Relaxed structures from a DFT study of Ni substituting for Al at the Σ3 (112)[1-10] symmetric tilt grain boundary in L12 Al3Sc

They can include metastable forms and reference structures, such as a clean host or a free molecule. Learned potentials proposed many of the starting structures, and made any amorphous part.

A bicrystal and its third vector (Al179NiSc60), relaxed in r2SCAN:
240
Lattice="11.5587 7.0782 0.0098 -11.5587 7.0782 0.0098 0 0.0354 25.5494" pbc="T T T"
Sc 0.001 2.245 0.119
Sc 0.001 9.323 0.119
Al -7.165 4.612 0.347
Al -4.393 4.612 0.347
Al 4.394 4.609 0.356
Al 7.166 4.609 0.356
Al -1.482 4.697 0.407
Al 1.481 4.697 0.416
Al -1.48 11.775 0.426
Al 1.483 11.775 0.417
Sc -2.955 2.209 0.847
Sc 2.957 2.21 0.859
Al -5.779 9.197 0.881
Al 5.78 9.195 0.862
Sc -2.956 9.288 0.869
Sc 2.956 9.287 0.857
Al -10.17 7.022 1.818
Al -1.388 7.022 1.818
Al 1.387 7.02 1.823
Al 10.173 7.02 1.823
Al -7.182 6.944 1.854
Al -4.375 6.944 1.854
Al 4.377 6.942 1.86
Al 7.183 6.942 1.86
Al -2.899 4.57 2.737
Al 2.901 4.568 2.744
Al 2.9 11.648 2.746
Sc -5.779 4.562 2.766
Sc 0.001 4.612 2.775
Sc 5.78 4.561 2.774
Al -2.899 11.646 2.754
Sc 0.001 11.69 2.775
Al -1.421 2.217 3.394
Al 1.429 2.222 3.412
Al -1.428 9.3 3.422
Al 1.422 9.295 3.404
Al -7.222 9.281 3.485
Al -4.335 9.281 3.485
Al 4.336 9.278 3.466
Al 7.224 9.278 3.466
Sc -8.672 6.968 4.348
Al -5.779 6.963 4.346
Sc -2.885 6.968 4.348
Al 0.001 6.977 4.35
Sc 2.886 6.962 4.349
Sc 8.674 6.962 4.349
Al 0 14.055 4.35
Al 5.78 6.955 4.354
Al -7.223 4.613 5.217
Al -4.334 4.613 5.217
Al -1.444 4.622 5.208
Al 1.449 4.618 5.219
Al 4.332 4.601 5.227
Al 7.228 4.601 5.227
Al -1.447 11.696 5.228
Al 1.446 11.7 5.218
Al -2.883 2.25 5.966
Al 2.892 2.25 6.001
Sc -0.001 2.256 5.965
Sc -5.779 9.312 6.02
Al -2.891 9.328 6.01
Sc 0.002 9.334 5.965
Al 2.885 9.328 5.976
Sc 5.78 9.308 5.987
Al -10.127 6.959 6.847
Al -1.43 6.959 6.847
Al 4.33 6.94 6.858
Al 7.231 6.94 6.858
Al -7.233 6.965 6.858
Al -4.324 6.965 6.858
Al 1.448 6.959 6.859
Al 10.112 6.959 6.859
Al -5.779 4.586 7.734
Sc -2.896 4.608 7.747
Al 0 4.616 7.735
Al 5.78 4.585 7.733
Al 0.001 11.694 7.735
Sc 2.902 4.594 7.778
Sc -2.9 11.672 7.788
Sc 2.898 11.686 7.757
Al -1.446 2.239 8.445
Al 1.425 2.238 8.449
Al 4.335 9.285 8.446
Al 7.226 9.285 8.446
Al -1.424 9.317 8.459
Al 1.447 9.317 8.454
Al -7.157 9.33 8.588
Al -4.4 9.33 8.588
Sc -5.779 6.948 9.315
Sc 5.78 6.914 9.339
Al -8.663 6.964 9.345
Al -2.894 6.964 9.345
Al 2.912 6.943 9.373
Al 8.648 6.943 9.373
Sc 0.011 6.987 9.388
Sc -0.01 14.065 9.388
Al -1.499 4.709 10.351
Al 1.507 4.711 10.375
Al -1.506 11.789 10.385
Al 1.5 11.788 10.36
Al 4.429 4.512 10.535
Al 7.131 4.512 10.535
Al -7.198 4.701 10.502
Al -4.359 4.701 10.502
Sc -2.9 2.284 10.808
Sc 2.808 2.272 10.814
Sc -2.807 9.35 10.823
Sc 2.901 9.362 10.818
Al -0.027 2.365 10.914
Ni -5.779 9.187 10.907
Al 5.78 9.319 10.864
Al 0.028 9.443 10.914
Al -7.199 7.123 11.83
Al -4.358 7.123 11.83
Al 4.353 6.965 11.881
Al 7.207 6.965 11.881
Al -10.007 7.053 11.873
Al -1.55 7.053 11.873
Al 1.564 7.057 11.892
Al 9.996 7.057 11.892
Sc -0.003 4.867 12.908
Sc 0.004 11.945 12.908
Al -7.104 9.659 12.985
Al -4.454 9.659 12.985
Al 4.401 9.598 13.113
Al 7.159 9.598 13.113
Al -1.499 2.419 13.173
Al 1.472 2.412 13.178
Al -1.471 9.491 13.187
Al 1.5 9.497 13.183
Sc -2.961 4.931 13.606
Sc 2.953 4.902 13.627
Al 5.78 5.035 13.647
Al -5.779 5.052 13.581
Sc -2.952 11.98 13.637
Sc 2.963 12.009 13.616
Al -10.174 7.185 14.602
Al -1.383 7.185 14.602
Al 1.391 7.184 14.596
Al 10.169 7.184 14.596
Al -7.189 7.309 14.604
Al -4.369 7.309 14.604
Al 4.374 7.273 14.628
Al 7.186 7.273 14.628
Sc -0.001 2.523 15.535
Al -2.904 2.574 15.495
Al 2.913 2.564 15.477
Al -2.911 9.642 15.487
Sc 0.002 9.601 15.535
Sc -5.779 9.675 15.504
Al 2.906 9.652 15.505
Sc 5.78 9.666 15.531
Al -1.426 4.918 16.158
Al 1.425 4.912 16.173
Al 4.334 4.937 16.232
Al 7.226 4.937 16.232
Al -7.218 4.953 16.208
Al -4.34 4.953 16.208
Al -1.423 11.99 16.182
Al 1.427 11.997 16.168
Al 0.002 0.156 17.109
Al -0.001 7.234 17.109
Sc -8.67 7.259 17.11
Al -5.779 7.267 17.102
Sc -2.888 7.259 17.11
Sc 2.884 7.254 17.114
Al 5.78 7.257 17.112
Sc 8.675 7.254 17.114
Al -1.445 2.521 17.966
Al 1.453 2.523 17.97
Al -7.221 9.615 17.977
Al -4.336 9.615 17.977
Al -1.451 9.601 17.98
Al 1.447 9.599 17.976
Al 4.335 9.612 17.983
Al 7.225 9.612 17.983
Sc -5.779 4.909 18.739
Al -2.883 4.893 18.727
Sc 0.001 4.883 18.731
Al 2.884 4.89 18.742
Sc 0.001 11.961 18.731
Al 2.884 11.971 18.737
Sc 5.78 4.906 18.757
Al -2.882 11.968 18.752
Al -10.116 7.256 19.627
Al -7.229 7.273 19.615
Al -4.329 7.273 19.615
Al -1.442 7.256 19.627
Al 1.441 7.255 19.621
Al 4.33 7.27 19.613
Al 7.23 7.27 19.613
Al 10.119 7.255 19.621
Sc -2.892 2.537 20.505
Al 0.002 2.525 20.496
Sc 2.895 2.536 20.512
Al -5.779 9.629 20.504
Sc -2.894 9.615 20.522
Al -0.001 9.603 20.496
Sc 2.893 9.615 20.514
Al 5.78 9.632 20.503
Al -7.228 4.927 21.209
Al -4.329 4.927 21.209
Al -1.434 4.901 21.216
Al 1.433 4.898 21.228
Al 4.331 4.925 21.222
Al 7.229 4.925 21.222
Al -1.431 11.977 21.238
Al 1.435 11.98 21.226
Al -8.655 7.268 22.14
Sc -5.779 7.276 22.094
Al -2.903 7.268 22.14
Al 2.904 7.267 22.133
Sc 5.78 7.274 22.088
Al 8.656 7.267 22.133
Sc 0.001 0.162 22.153
Sc 0 7.24 22.153
Al -1.495 2.449 23.11
Al 1.496 2.449 23.118
Al -1.495 9.527 23.128
Al 1.496 9.527 23.12
Al -7.198 9.561 23.238
Al -4.359 9.561 23.238
Al 4.36 9.561 23.232
Al 7.2 9.561 23.232
Al -5.779 4.901 23.629
Sc -2.882 4.868 23.588
Sc 2.883 4.867 23.598
Al 5.78 4.899 23.639
Sc -2.882 11.945 23.608
Sc 2.884 11.947 23.597
Al 0 4.797 23.693
Al 0.001 11.875 23.693
Al -9.998 7.192 24.668
Al -7.209 7.238 24.67
Al -4.348 7.238 24.67
Al -1.56 7.192 24.668
Al 1.56 7.191 24.657
Al 4.35 7.235 24.659
Al 7.21 7.235 24.659
Al 10 7.191 24.658
